DFT results

rhombohedral GeAs2Te4 [R-3m, rhombohedral] | r²SCAN+rVV10 | lattice constant a 4.089 Å | lattice constant c 40.31 Å | density 6.255 g/cm³ | mean distance to the nearest neighbour 2.875 Å | shortest distance from Te to its first shell of neighbours 2.831 Å | longest distance from Te to its first shell of neighbours 3.001 Å [experiment: a = 4.083, c = 40.38 Å (trigonal), density = 6.26 g/cm³ (trigonal, X-ray density)]
trigonal Co2NiSi2 [P3m1, trigonal] | r2SCAN meta-GGA (remark: doubtful: it includes the strain energy of another functional's geometry) | formation energy -0.02 eV per atom